Calculated properties

Calculations on gaseous Ir(iPr-amd)(C2H4)⁻ (doublet, anion of: (N,N'-diisopropylacetamidinato)(ethylene)iridium) with ωB97X-D3(BJ) yield an Ir partial atomic charge (Hirshfeld) of 0.00 e, a Hirshfeld charge of the N,N'-diisopropylacetamidinate ligand of -0.48 e, a Hirshfeld partial charge on the coordinated ethylene of -0.52 e, a Hirshfeld spin population ρ_spin(Ir) of 0.95, a Hirshfeld spin population on the N,N'-diisopropylacetamidinato ligand of 0.05 and a summed Hirshfeld spin population over the C2H4 ligand atoms of 0.00.